DFT results

crystal & symmetry & system & method & remark & surface energy [J/m2] & measured \\
\hline
CaMnZn2(100) & P4/nmm & 6.1 Å film & DFT (PBEsol) & - & 0.7 & - \\
bcc iron(110) & Im-3m & 8.0 Å film & DFT (PBE) & - & 2.4 & Fe (δ, Im-3m): mean surface energy = 2.08 J/m² (solid at melting point) \\
HfTiN(100) & Cmmm & 13.9 Å film & revPBE & doubtful: it includes the strain energy of another functional's geometry & 2.1 & - \\
PtNiSi2(010) & Pmc2_1 & 11.6 Å film & MACE-MPA-0 (machine-learned potential) & - & 1.8 & - \\
TiNbGeSi3 & C2 & (100) surface, 4.2 Å film & DFT (r2SCAN) & - & 1.5 & - \\
CsNa3O2(100) & C2/m & 13.4 Å film & MACE-MPA-0 (machine-learned potential) & - & 0.2 & - \\
magnesium oxide(110) & Fm-3m & 18.0 Å film & DFT (PBE) & - & 2.1 & MgO (Fm-3m): mean surface energy = 1 J/m² (298 K) \\
ZnHgSTe(11-20) & P3m1 & 4.3 Å film & PBE+D3 & doubtful: it includes the strain energy of another functional's geometry & 0.4 & - \\